PBE run on Ru4SiGe (P-6m2) finished: volume = 14 Å³ per atom
PBE+D3(BJ) run on NbW3S8 (P-6m2) finished: volume = 18 Å³ per atom